First-principles data

When the reaction Si-O + H2 → Si-H + H-O of one molecule with one Si-O bond in amorphous ZrSiO4 network (no molecule present, typical Si–O site, d = 1.67 Å, attacked Si coordinated by 4 O, leaving O by 1 Si and 2 Zr making 126° and 129° with the bond) is calculated with r2SCAN+rVV10 (remark: a learned potential made the glass), the Bader atomic charge Q of the attacked silicon centre is 3.23 e and the q_Bader(leaving O) is -1.52 e.
When the reaction Si-Si + CH3OH → Si-OCH3 + H-Si of one molecule with one Si-Si bond in a-Si:H with C_H = 10 at.% (simulation cell: H12Si108) (at one 2.36 Å bond picked as typical, with the attacked Si bonded to 4 Si, and the leaving Si to 4 Si at angles of 88°, 102° and 111° to the bond, at the transition state) is calculated with r2SCAN+rVV10 (remark: a learned potential made the glass; the highest of 3 saddles), the Bader atomic charge Q of the attacked silicon centre is 0.59 e, the q_Bader(leaving Si) is 0.13 e, the Bader charge on the O atom of the molecule is -1.22 e and the q_Bader(transferred H) is -0.41 e.